First-principles data

- CuNbTe2 [P21/m], neutral vacancy on the tellurium sublattice, 2e site (0.99, 0.25, 0.71), under Te-rich conditions: DFT-r2SCAN (remark: ends as Cu on Te's site beside a vacancy of Cu) unrelaxed formation energy 3.43 eV, change of net moment 0.0 μB
- C1b MnAuSn, neutral vacancy on the tin sublattice, Sn-rich regime: DFT-r2SCAN unrelaxed formation energy 2.45 eV, change of net moment 0.9 μB
- Nb4N5 [I4/m], neutral vacancy on the niobium sublattice, Nb-rich regime: DFT-r2SCAN unrelaxed formation energy 4.78 eV, change of net moment 0.0 μB
- C14H28Co3N6O20P4 [P-1], neutral vacancy on the oxygen sublattice, 2i site at (0.09, 0.19, 0.85), O-rich conditions: r2SCAN+rVV10 unrelaxed formation energy 5.26 eV, change of net moment 0.0 μB
- Tl7Ag36Te22 [Fm-3m], neutral vacancy on the thallium sublattice, 4a site (0, 0, 0), Tl-rich conditions: r2SCAN+rVV10 unrelaxed formation energy 0.93 eV, change of net moment 0.0 μB
- Ba3Sn5 [Cmcm], neutral Sn vacancy, site 4c at 0 0.55 0.25, Sn-rich: DFT-r2SCAN unrelaxed formation energy 1.02 eV
- alpha-titanium silicon carbide, neutral vacancy on the silicon sublattice, Si-rich regime: DFT-r2SCAN unrelaxed formation energy 2.21 eV, change of net moment 0.0 μB
- BaSr2GaO4F [I4/mcm], neutral vacancy on the oxygen sublattice, O-rich regime: DFT-r2SCAN unrelaxed formation energy 5.63 eV, change of net moment 0.0 μB